Compound & Symmetry & Method & Result \\
\hline
Fe$_5$Pt$_3$ & Cmmm & r2SCAN & Fermi-level density of states g(E$_F$) in the presence of SOC 0.59 per eV per atom; cohesive energy E$_c$ including the spin-orbit interaction 5.04 eV/atom \\
MnPd$_{12}$Sb$_3$ & P4/mmm & r2SCAN & Bader partial charge averaged over Mn sites 0.94 e; Bader partial charge averaged over Pd sites -0.24 e; Bader partial charge averaged over Sb sites 0.66 e \\
Ba$_2$O$_6$OsRu & R$\bar{3}$m & r2SCAN & atomic volume 14 Å^3/atom \\
At$_2$Cd & R$\bar{3}$m & r2SCAN+rVV10 & ΔH$_f$ -0.5 eV/atom \\